First-principles data

non-crystalline In-Ga oxide of metal composition In:Ga = 2:1, In atom (neighbours O at 2.08, 2.10, 2.20 and 2.25 Å; H at 1.79 Å; nearest metal In at 3.17 Å; 1.79 Å from the defect) at interstitial H (charge -1; as H on metal; nearest metals In at 1.8 Å, In at 2.3 Å, Ga at 2.5 Å, In at 3.2 Å and Ga at 3.5 Å) / LAK on r2SCAN geometries (remark: such values missed their lab check, which had only other elements; a learned potential made the glass; usually not the lowest form at this charge) / ¹¹⁵In NMR quadrupolar coupling parameter C_Q: 221 MHz / quadrupolar asymmetry parameter η_Q: 0.64
amorphous indium gallium zinc oxide with an atomic ratio of In:Ga:Zn = 3:1:1, In atom (bonded to 6 O; 2.68 Å from the defect) at an O vacancy holding two H (charge +2; as one H on metal and a hydroxyl; the missing O was bonded to 4 In; nearest metals In at 2.1 Å, In at 2.5 Å, In at 2.6 Å, In at 3.1 Å and In at 3.7 Å) / r²SCAN (remark: such values missed their lab check, which had only other elements; a learned potential made the glass) / ¹¹⁵In NMR quadrupolar coupling parameter C_Q: 170 MHz / quadrupolar asymmetry parameter η_Q: 0.68
non-crystalline In-Zn oxide of metal composition In:Zn = 2:1, In atom (bonded to 6 O at 2.07 to 2.38 Å) (the lower in coupling of 2 such), defect-free, quenched sample 7 / r²SCAN (remark: such values missed their lab check, which had only other elements; a learned potential made the glass) / ¹¹⁵In NMR quadrupolar coupling parameter C_Q: -233 MHz / quadrupolar asymmetry parameter η_Q: 0.21
amorphous indium gallium zinc oxide with an atomic ratio of In:Ga:Zn = 2:3:1, In atom (bonded to 6 O; 3.70 Å from the defect) at interstitial H (charge +1; as a hydroxyl; nearest metals Ga at 2.4 Å, Ga at 2.7 Å, Ga at 2.7 Å, Ga at 3.4 Å and In at 3.5 Å) / r²SCAN (remark: such values missed their lab check, which had only other elements; a learned potential made the glass) / ¹¹⁵In NMR quadrupolar coupling parameter C_Q: 171 MHz / quadrupolar asymmetry parameter η_Q: 0.73
non-crystalline In-Zn oxide of metal composition In:Zn = 5:1, In atom (bonded to 6 O; 3.51 Å from the defect) at interstitial H (charge -1; as a hydroxyl; nearest metals Zn at 2.6 Å, In at 2.6 Å, In at 2.7 Å, In at 2.8 Å and In at 2.8 Å) / HSE06 on r2SCAN geometries (remark: such values missed their lab check, which had only other elements; a learned potential made the glass; it may ionize in a larger cell; metals trap two of the electrons, and in HSE06 such forms are almost never as stable as charge +1; includes a lasting rearrangement of the glass) / ¹¹⁵In NMR quadrupolar coupling parameter C_Q: -121 MHz
amorphous In-Ga-Zn oxide (In:Ga:Zn = 4:1:1), In atom (bonded to 5 O; to 6 O without the defect; 2.57 Å from the defect) at an O vacancy holding two H (charge +2; as one H on metal and a hydroxyl; the missing O was bonded to 4 In; nearest metals In at 2.1 Å, In at 2.3 Å, In at 2.5 Å, In at 2.6 Å and Ga at 3.3 Å) / HSE06 on r2SCAN geometries (remark: such values missed their lab check, which had only other elements; a learned potential made the glass) / ¹¹⁵In NMR quadrupolar coupling parameter C_Q: -304 MHz
amorphous indium gallium zinc oxide with an atomic ratio of In:Ga:Zn = 2:1:3, In atom (bonded to 6 O; 3.50 Å from the defect) at an O vacancy holding one H (charge -1; as H on metal; the missing O was bonded to 2 In and 2 Zn; nearest metals Zn at 1.5 Å, In at 1.7 Å, Zn at 2.1 Å, In at 2.5 Å and In at 3.5 Å) / HSE06 on r2SCAN geometries (remark: such values missed their lab check, which had only other elements; a learned potential made the glass; it may ionize in a larger cell; metals trap two of the electrons, and in HSE06 such forms are almost never as stable as charge +1) / ¹¹⁵In NMR quadrupolar coupling parameter C_Q: 110 MHz